* MoO9W2 (space group Cmmm, orthorhombic), +1.2% biaxial strain in the (001) plane: DFT-PBEsol strain energy per atom 5.620 meV/atom, mean biaxial stress (tension positive) 5.290 GPa
* NbO4V (space group Cmmm, orthorhombic), -1.2% uniaxial strain along [100]: DFT-PBEsol lattice parameter a 6.490 Å, unit cell dimension b 6.652 Å, c lattice constant 2.973 Å, mass density 5.379 g cm⁻³, nearest-neighbor distance averaged over all atoms 1.966 Å, shortest Nb–neighbor distance in the first coordination shell 1.976 Å
* CaIn (space group I4/mmm): DFT-PBEsol density of states within about 0.4 eV of the Fermi energy 0.451 states/eV per atom
* MoNbP4Ta2 (space group P3m1, trigonal), +4.5% biaxial strain in the (0001) plane: AM05 volume 16 Å3/atom
* ScGaN2 (space group P3m1): DFT-PBEsol (remark: without LO-TO splitting) ω_max(Γ) 617 1/cm
* Al2Mo (space group P4/mmm, tetragonal): DFT-PBEsol volume 19 Å3/atom
* beta-tridymite silicon dioxide: DFT-PBEsol conduction-band effective mass 0.59 m0; vs experiment: SiO2 (amorphous): electron mass = 0.5 m_e (film, tunnelling effective mass, thermally grown thin oxide, Fowler-Nordheim tunnelling)
* BBe2F2O3Rb (space group R32, rhombohedral), -3% uniaxial strain along [0001], other dimensions held: DFT-PBEsol directionally averaged hole effective mass (harmonic mean) 2.574 m0, strain energy per atom 1.365 meV/atom, longitudinal stress in uniaxial tension (+) or compression (−) -1.058 GPa
* hcp Ag (space group P63/mmc): WC density of states within about 0.2 eV of the Fermi energy 0.294 states/eV per atom, mean Fermi speed 12.91 10⁵ m/s
* InSbSe3 (space group R3m, rhombohedral), at 8 GPa: DFT-PBEsol volume 22 Å3/atom
* ordered CaHf0.5Zr0.5S3 (space group R3, rhombohedral): B3LYP computed minimum direct band gap 2.877 eV
* C2Mg2O3Se3 (space group C2, monoclinic): SevenNet-l3i5 (machine-learned potential) volume 20 Å3/atom